At the transition-state theory on optB88-vdW//r2SCAN+rVV10 (no better than guessing on published processes) level, the initial uptake of trimethylgallium with no inhibitor on bare Mo(110) versus amorphous SiO2 with 4.1 OH per nm² (precursor at 10 Pa) (remark: r2SCAN+rVV10 missed its lab check on sticking probabilities; first steps on ideal surfaces, not a film's selectivity; one patch of a glass that a learned potential made; the slab has a lower form; this approach missed its lab check on selectivity; uptake on Mo(110) may be too high) shows a log10 of the uptake rate ratio of Mo(110) to SiO2 at 150 °C of 0.1, a log10 of the uptake rate ratio of Mo(110) to SiO2 at 250 °C of 0.7 and a log10 of the uptake rate ratio of Mo(110) to SiO2 at 350 °C of 1.3.